DFT results

## Si dangling-bond site (backing atoms Si, Si, O) with incorporated chlorine in the vicinity of the interface of HfSiO4 with (001)-oriented Si, 0.7 Å below the upper HfSiO4/Si(001) interface (interface 1), in the Si
HISS results
remark: one site in one model; the site was built around H, so may be tight; a lower structure may be missing; not checked against measurements
ΔE_pass (molecular Cl2 reference, EF at Si midgap, negative if exothermic): -2.73 eV
passivation energy with HCl, releasing 1/2 H2 (negative if exothermic, Fermi level at Si midgap): -1.71 eV